Calculated properties

α-tin(II) oxide, $\mathrm{N_{O}}$ center, charge -1, S4 but nearly D2d symmetry, atom: the defect's N, with 4 Sn as neighbours by r²SCAN -> single-atom (Einstein) wavenumber (stiffest axis, with all other atoms held) 527 cm-1, single-atom (Einstein) wavenumber (middle axis, with all other atoms held) 523 cm-1, single-atom (Einstein) wavenumber (softest axis, with all other atoms held) 453 cm-1
Zn4SeS3 (P-43m), Sc on Zn's site, an ordered alloy by DD-RSH-CAM (remark: a lower state may be missing; a further charge may be stable; this method missed its lab check) -> highest stable charge 1 e, lowest stable charge -1 e
Nb$_{4}$N$_{3}$ (I4/mmm), hydrogen interstitial migration by r²SCAN (remark: not checked against measurements; a lower path may have been missed) -> migration barrier for diffusion in three dimensions (without zero-point energy) 3.39 eV, migration barrier for diffusion in three dimensions (with zero-point energy) 3.51 eV
reaction 3 MoO2Br2(g) + 7 SiCl4(g) + 11 H2(g) → Mo3Si(s) + 6 SiBrCl3(g) + 10 HCl(g) + 6 H2O(g) by RPBE//rev-vdW-DF2 (remark: this method missed its lab check, putting depositions too far uphill) -> electronic reaction energy 4.36 eV, reaction free energy with each gas at 1 bar (200 °C) 3.87 eV, reaction free energy with each gas at 1 bar (300 °C) 3.53 eV, reaction free energy with each gas at 1 bar (400 °C) 3.22 eV
transition state in the aqueous cleavage of the Si-C bond of Si(OSiH3)2(OH)-CH3 (a cluster model of a low-k organosilicate) by F⁻ with NH4⁺, 3 further explicit waters, etchant at 1 mol/L, its parts already together, direct path with no adduct; at this point: Si-F forms, Si-C breaks and H transfer by B3LYP-D4/C-PCM -> Si-C distance (bond to the leaving group) 2.229 Å, magnitude of the imaginary frequency 1393 cm-1, Si-F distance (forming bond) 1.766 Å, angle between the forming bond and the bond to the leaving group 177 degrees
wurtzite zinc monoxide (P6$_{3}$mc), $\mathrm{Cr_{Zn}}$ center, 1 × 10^20 defects per cm^3, each with charge +1 and 3 unpaired electrons, no scattering by free carriers, mean over crystal directions by HSE06 (partly with r2SCAN force constants) + T-matrix and Boltzmann transport (remark: the same calculation in r2SCAN missed its lab check on dopants that give free carriers; the defect's scattering is probably a little low; leaves out scattering by the defect's spin or reorientation) -> lattice thermal conductivity at 200 K 55.7 W/(m K), lattice thermal conductivity at 400 K 28.2 W/(m K), lattice thermal conductivity at 600 K 18.3 W/(m K)
amorphous In-Ga-Zn oxide (In:Ga:Zn = 3:1:1), Zn atom (neighbours O at 1.84, 1.93, 1.94 and 2.10 Å; nearest metal Ga at 2.89 Å; 2.39 Å from the defect) at an O vacancy (charge +2; the missing O was bonded to 1 In, 1 Ga and 1 Zn; nearest metals In at 2.1 Å, Ga at 2.1 Å, Zn at 2.4 Å, In at 3.2 Å and Ga at 3.3 Å) by r²SCAN (remark: not checked against measurements; a learned potential made the glass; without the cell's charged background, about 0.2 eV higher per unit of positive charge; with the core hole its sign may differ) -> initial-state Zn 1s binding-energy shift (relative to its element's mean in the defect-free film) 0.17 eV, initial-state Zn 1s binding-energy shift (relative to the same atom without the defect) 0.53 eV
wurtzite BeO (P63mc), Bi on Be's site, with the pure elements as reservoirs by HSE (remark: not checked against measurements) -> formation energy with Fermi level in mid gap 11.47 eV, most stable charge with Fermi level in mid gap 1 e, formation energy with Fermi level at valence band top (charge +3) 3.74 eV, formation energy with Fermi level at valence band top (charge +2) 4.78 eV, formation energy with Fermi level at valence band top (charge +1) 6.69 eV, formation energy with Fermi level at valence band top (charge 0) 12.90 eV
decomposition of SiHCl$_{3}$* to SiCl$_{3}$* + H* over Co/Si-terminated CoSi(100) in the presence of coadsorbed CH$_{2}$CHCH$_{2}$ (3.4 nm⁻²), A = 1.17 nm² by harmonic transition-state theory on RPBE//rev-vdW-DF2 (remark: the layer rearranges into a higher form than its reference, and a lower one may exist; may be too fast, as any rise to the separated fragments isn't counted) -> log10 of the reaction probability per collision from the gas (300 °C, if the layer doesn't block it) -14.7
(V_N + H) near the interface of polar-oriented GaN with overlying Si$_{3}$N$_{4}$, 6.0 Å from the Si$_{3}$N$_{4}$/N-face GaN(000$\bar{1}$) interface (interface 2), on the GaN side by HSE (remark: one site in one model) -> net spin moment (charge state 0) 0.00 μB, length of the H atom's shortest bond, to Ga (charge state 0) 1.675 Å, intrinsic atomic orbital (IAO) charge of the H atom (charge state 0) -0.18 e
HfSe$_{2}$-supported ZrSSe layer (S-Zr-Se bottom to top) in AbC BcA registry, bottom-up stacking notation, uppercase anions, strained into a commensurate 1×1 cell by optB86b-vdW (remark: not checked against measurements) -> valence band maximum relative to the vacuum above -5.675 eV, conduction band minimum relative to the vacuum above -5.413 eV
amorphous 2:3:1 indium-gallium-zinc oxide, Ga atom (bonded to 4 O; 3.68 Å from the defect) at an O vacancy holding one H (charge -1; as H on metal; the missing O was bonded to 3 In; nearest metals In at 1.8 Å, In at 2.3 Å, In at 2.5 Å, Zn at 2.9 Å and Ga at 3.0 Å) by r²SCAN (remark: not checked against measurements; a learned potential made the glass; metals trap two of the electrons, and in HSE06 such forms are almost never as stable as charge +1; without the cell's charged background, about 0.2 eV higher per unit of positive charge; with the core hole its sign may differ) -> initial-state Ga 1s binding-energy shift (relative to its element's mean in the defect-free film) -0.09 eV, initial-state Ga 1s binding-energy shift (relative to the same atom without the defect) -0.04 eV
the reactant complex of the gas-phase insertion MoHCp(CO)3 + SiH2 → Mo(SiH3)Cp(CO)3, singlet by ωB97X-D3(BJ) -> entropy at 298 K and 1 bar relative to the separated reactants -145.2 J/(mol K), total Hirshfeld charge on the first reactant's atoms 0.31 e
bixbyite diindium trioxide, $\mathrm{Zn_{In}}$-$\mathrm{V_{In}}$ associate, first In site 6-coordinate by O, mean 2.18 Å, second In site 6-coordinate by O, mean 2.19 Å, spin-only moments 0 μB (charge -2) and 1 μB (charge -3), charge -2 in a higher-lying local minimum by HISS (remark: one charge is never the lowest (negative U); a lower electronic state was found; the pair isn't bound at some charges; one vibration describes it poorly; such values missed their lab check) -> Huang Rhys factor (charge -2, from the geometry of charge -3) 53, effective phonon energy (charge -2, along the -2/-3 configuration coordinate) 64 meV, effective phonon energy (charge -3, along the -2/-3 configuration coordinate) 34 meV
a-Ga-Zn-O (cation ratio Ga:Zn = 1:5), O atom (bonded to 1 Ga and 3 Zn; 3.39 Å from the defect) at interstitial H (charge -1; as a hydroxyl; nearest metals Ga at 2.3 Å, Zn at 2.6 Å, Zn at 2.7 Å, Ga at 2.7 Å and Ga at 3.4 Å) by r²SCAN (remark: such values missed their lab check; a learned potential made the glass; metals trap two of the electrons, and in HSE06 such forms are almost never as stable as charge +1) -> quadrupole coupling C_Q of ¹⁷O 1.86 MHz, field-gradient asymmetry η 0.70
cubic Sc2O3 (Ia-3), N on O's site, net spin 1 μB at charge +4 and 2 μB at charge +3, in a metastable form at charge +4 by DD-r2SCAN (remark: may be a broken-symmetry spin state; one charge is never the lowest (negative U); an unsure charge correction; the host itself traps this carrier about as well) -> transition level above valence band (+4/+3) 0.51 eV, transition level below conduction band (+4/+3) 6.20 eV
H_i near the a-Al$_{2}$O$_{3}$/bixbyite In$_{2}$O$_{3}$(001) interface, site 2.6 Å deep in the bixbyite In$_{2}$O$_{3}$ from interface 2, bound to 1 O (charge +1) or to 1 In (charge -1) by HSE (remark: one site in one model) -> net spin moment (charge state 0) 1 μB, intrinsic atomic orbital (IAO) charge of the H atom (charge state 0) 0.06 e, largest Hirshfeld spin of one atom, on H (charge state 0) 0.43 μB
amorphous Ga-Zn oxide (Ga:Zn = 2:1), O atom (bonded to 3 Ga; 2.82 Å from the defect) at an O vacancy with one H 3.6 Å away (charge -1; as H on metal; the missing O was bonded to 2 Ga and 1 Zn; the metals nearest to the vacant site are Ga at 1.5 Å, Ga at 1.6 Å, Zn at 2.1 Å, Ga at 3.2 Å and Ga at 3.2 Å) by r²SCAN (remark: not checked against measurements; a learned potential made the glass; metals trap two of the electrons; includes a lasting rearrangement of the glass; without the cell's charged background, about 0.2 eV higher per unit of positive charge; with the core hole its sign may differ) -> initial-state O 1s binding-energy shift (relative to its element's mean in the defect-free film) 0.59 eV, initial-state O 1s binding-energy shift (relative to the same atom without the defect) -0.11 eV
bare Ir(111), ordered monolayer of the thiol C11H24OS (R-SH → RS* + ½ H2, R = 11-hydroxyundecyl), 5.24 molecules per nm², 1 per cell by BEEF-vdW on rev-vdW-DF2 geometries (remark: not checked against measurements) -> work function of the uncoated surface 5.72 eV
chlorinated (110) face of rutile-phase TiO$_{2}$ carrying 2.6 terminally bound and 2.6 bridge-bonded chlorine atoms per nm², etch step *TiCl + *O + HF(g) + H2O(g) → *TiCl-F + *O-H + H2O(g) (HF splitting its H-F bond over TiCl and O, with H2O as the proton's relay), cell area 1.15 nm² by rev-vdW-DF2//r2SCAN+rVV10 (remark: not checked against measurements; includes the strain of a crowded layer; sensitive to the slab's thickness) -> co-adsorption energy of both molecules before reaction (negative if bound) -1.82 eV
the reaction Al(CH3)3* → Al(CH3)2* + CH3* on Al-terminated Al3Ti(110) precovered with 15.0 F per nm², 1.4 nm² cell by harmonic transition-state theory on rev-vdW-DF2 (remark: this method missed its lab check on clean surfaces' barriers; the surface itself rearranges; the layer rearranges into a lower form than its reference; the layer has a lower arrangement that the search missed; the saddle has no imaginary mode on a rigid slab; may include a further rebuilding of the surface; the saddle is mainly another motion than the bond's breaking) -> log10 of the backward rate constant in s⁻¹ (300 °C, per site at unit coverages) -6.4
(001) superlattice composed of the perovskites SrTiO$_{3}$ and SrZrO$_{3}$, layers alternately 1 and 3 cation planes thick, stress-free, Pc space group by r2SCAN+rVV10 (remark: not checked against measurements) -> mean bond length of Sr 2.694 Å, shortest bond of Sr 2.488 Å, effective coordination number of Sr 8.5, largest displacement of Sr from its ideal site 0.23 Å, mean bond length of Ti 1.918 Å, shortest bond of Ti 1.850 Å
o-hafnium(IV) oxide (Pca2$_{1}$), $\mathrm{Y_{Hf}}$-$\mathrm{Zr_{Hf}}$ associate, charge +1, spin 1, about C1 symmetry, nucleus: O with 3 Hf at 2.06 to 2.30 Å and 1 O at 2.31 Å, 2.81 Å from the atom with the most spin by HSE (remark: the electron may be partly the host's own) -> net p spin on the atom (in its PAW sphere) 0.305 electrons
wurtzite-type ZnO with cadmium substituted on 25% of the cation sites, (0001) film, -3% biaxial strain, one Zn$_{36}$Cd$_{12}$O$_{48}$ SQS by r2SCAN+rVV10 -> mean Bader charge of Zn 1.28 e, mean Bader charge of Cd 1.21 e, mean Bader charge of O -1.26 e